Calculated properties

At the r2SCAN meta-GGA level, Pt$_7$SnP$_2$ [I4/mmm] shows a volume of 15.8 Å³/atom.